| crystal | functional | binding of PH3 [kJ/mol] | density [g/cm³] | largest sphere that fits [Å] | largest sphere that passes [Å] |
|---|---|---|---|---|---|
| MOF-74(Mg) with 1 out of 6 Mg atoms replaced by Zn and Cl on the aromatic rings | r²SCAN-D4 | 77.8 | 1.23 | 9.55 | 8.1 |
| MOF-74(Mg) with 1 out of 6 Mg atoms replaced by Ni and F on the aromatic rings | r²SCAN-D4 | 95.1 | 1.10 | 11.1 | 9.7 |
| MOF-74(Mg) with 1 out of 6 Mg atoms replaced by Ni and H on the aromatic rings | r²SCAN-D4 | 91.4 | 0.963 | 11.4 | 10 |
| MOF-74(Zn) with 3 out of 6 Zn atoms replaced by Cd and N on the aromatic rings | PBE-D4 | 74.1 | 1.37 | 11.7 | 11 |
| Cd MOF-74 with Mg on 3 of six sites and F on its rings | The DFT code (rVV10) | 83.7 | 1.28 | 11.8 | 10 |
| Mg-MOF-74 with Mg at 1 of the six metal sites and N on the linker rings | PBE-D4 | 60.1 | 0.934 | 11.5 | 11 |
| MOF-74(Mg) with 2 out of 6 Mg atoms replaced by Ni and Cl on the aromatic rings | PBE-D4 | 104 | 1.27 | 9.37 | 7.9 |